Computed values

Ti₂SiAsTe₂ (P4̄m2), two-dimensional crystal, 1-layer; r2SCAN+D3(BJ); work function: 4.78 eV
Hf₂TiNi(110) (P4/mmm), thickness t = 4.4 Å; PBEsol; work function: 3.93 eV
ZrAu2, (110) film, about 10 Å thick; PBEsol; work function: 4.44 eV
YPt₂Sn(101̄0) (P6₃/mmc), thickness t = 11.7 Å; HISS; work function: 3.79 eV
LaAgZn₂(110) (Fm3̄m), thickness t = 4.8 Å; PBEsol; work function: 3.23 eV
Y₃PtIn₃Sn₂(101̄0) (P6̄2m), thickness t = 19.5 Å; r2SCAN; work function: 3.43 eV
MgZr(110) (P4/nmm), thickness t = 10.8 Å; vdW-DF3-opt1; work function: 3.70 eV
HfZr₅C₄(100) (C2/m), thickness t = 13.9 Å; r2SCAN; work function: 3.04 eV